Calculated properties

| Compound | Symmetry | System | Theory | Remark | Result |
|---|---|---|---|---|---|
| step in which adsorbed CHCHC(CC)CHCHCC and adsorbed O react to give adsorbed CCHC(CC)CHCHCC and adsorbed OH on Ru(0001) | - | - | rev-vdW-DF2 | - | stretched C-H bond length in the TS geometry (bond breaking) 1.48 Å; H-O bond length in the transition state (forming bond) 1.25 Å; transition-state imaginary-mode wavenumber with immobile slab atoms, sign dropped 1571 cm⁻¹; q_Bader(ads) at the TS -2.55 e; zero-point vibrational energy correction to the forward reaction barrier -0.12 eV |
| amorphous InGaZnO4 | - | nearest metal to an H on metal at an O vacancy holding one H (charge -1; with two electrons trapped on metals) | r2SCAN ΔSCF | not checked against measurements; a learned potential made the glass; without the cell's charged background, about 0.2 eV higher per unit of positive charge; most sites may ionize in a larger cell; some sites include a lasting rearrangement of the glass; most sites are probably less stable than at charge +1 | Ga 2p binding energy minus its mean value in the defect-free film (averaged over 18 Ga sites) -0.16 eV; minimum Ga 2p core-level shift (CLS) across 18 Ga sites, referenced to the mean Ga binding energy in the defect-free film -0.49 eV; Ga 2p BE shift vs. the defect-free film's Ga mean (highest of 18 sites occupied by Ga) 0.22 eV; mean core-level binding-energy shift ΔEB of Ga 2p (11 sites bonded to 3 O and 1 H, zero at the Ga average of the defect-free film) -0.08 eV; mean core-level binding-energy shift ΔEB of Ga 2p (6 sites bonded to 4 O and 1 H, zero at the Ga average of the defect-free film) -0.26 eV; In 3d binding energy minus its mean value in the defect-free film (averaged over 13 In sites) -0.18 eV |
| free-standing (001) slab of monoclinic (P21/c) HfO2 with 6 cation layers | - | after adsorption of 2 HF per 26 Å² on each of the two surfaces | HSE06 on r2SCAN+rVV10 geometries | not checked against measurements | surface energy γ (mean of both faces, relative to the crystal and free HF at 0 K) -0.68 J m-2; energy above the monoclinic bulk (space group P21/c), with HF referenced to the free molecule at 0 K -187.2 meV per cation; E_ads per HF on the clean slab (negative if exothermic) -1.888 eV |
| F-terminated α-quartz SiO2(0001) (9.7 F/nm²) | - | etch step (*O)SiF3 + HF(g) → *OH + SiF4(g) (HF breaking the last Si-O back bond; once the site has reacted with 1 HF), A_cell = 1.44 nm² | HSE06-D3(BJ)//r2SCAN+rVV10 with a CCSD(T) cluster correction | r2SCAN+rVV10 missed its lab check on barriers | intrinsic activation barrier (referenced to the adsorbed reactants) 1.35 eV; ΔE‡ measured from the separated reactants 1.12 eV; reverse barrier height measured from the adsorbed product state 1.62 eV |
| molybdenum | Im-3m, #229 | (111) biaxial tension, equal in-plane strains, zero out-of-plane normal stress | DFT-r2SCAN | past the first instability in r2SCAN | volumetric strain under a biaxial strain of 6% 7.2 %; volumetric strain under a biaxial strain of 8% 10.1 %; volumetric strain under a biaxial strain of 10% 13.0 %; volumetric strain under a biaxial strain of 12% 16.0 %; volumetric strain under a biaxial strain of 14% 19.1 %; volumetric strain under a biaxial strain of 16% 22.0 % |
| mono-Cl-terminated Si(100)-(2×1) (one Cl bonded to each dimer atom) | - | etch step (*Ge)2SiCl2 + Cl(g) → (*Ge)SiCl3 + *Ge• (Cl• breaking the Si-Ge back bond, from the Si side; once the site has reacted with 1 Cl2; Ge in place of two of the site's Si neighbours), 1.18 nm² slab cell | rev-vdW-DF2//r2SCAN+rVV10 | r2SCAN+rVV10 missed its lab check on barriers; includes the strain of a crowded layer; semilocal DFT tends to lower or remove radicals' barriers; the path was followed in a higher electronic state; the saddle may be that of another motion | ΔE‡ relative to the adsorbed state 0.07 eV; Eb,rev 2.16 eV |
| aqueous [MnCl4]²⁻ ion | - | tetrahedral, sextet | B3LYP-D4/C-PCM with 12 explicit outer waters | - | mean distance from manganese to the coordinated chlorine atoms 2.402 Å; number of solute–outer water hydrogen bonds with the solute as donor 0.00; number of hydrogen bonds accepted from outer-sphere water molecules 8 |
| monolayer GaSe-type GaTe on a polar monolayer of α-In2Se3 | - | 1×1 on 1×1 cells, the polar layer strained to fit, the polar layer's dipole towards GaSe-type GaTe, which lies on its fourfold side | optB86b-vdW | not checked against measurements | conduction band edge of GaSe-type GaTe relative to the vacuum below the polar layer -5.368 eV |